According to r2SCAN+rVV10, the band of the Si-H stretch of SiH bonded to three Si (one mode per cell) at the reacting site after the step NH3(g) → NH2* + H* (at the two atoms of one dimer (bare Si and bare Si)) on adsorbate-free Si(001)-(2x1) (A_cell = 2.4 nm²) (remark: the product may have lower forms) has a harmonic normal-mode frequency of 2155 cm⁻¹, a ν_anh (Morse estimate) of 2074 cm⁻¹ and a vibrational wavenumber in the harmonic approximation with hydrogen exchanged for deuterium of 1550 cm⁻¹.
According to GGA-PBEsol, the band of the wag of CH2 bonded to C and Si (one mode per cell) at the reacting site after the step O-H* + Si(nPr)Cl3 → O-Si(nPr)Cl2* + HCl on Q³ α-cristobalite SiO2(101) surface (4.9 SiOH nm⁻²) (A_cell = 1.6 nm²) (remark: such values missed their lab check in r2SCAN+rVV10; the product may have lower forms) has a harmonic normal-mode frequency of 1169 cm⁻¹.